Task: estimate the DFT-LDA result for neutral niobium on the tungsten site in NbS2Se2W in P3m1 (24-atom cell) (remark: doubtful).
Answer: D(E) averaged from about 0.4 eV below to about 0.4 eV above EF 0.510 states/eV per atom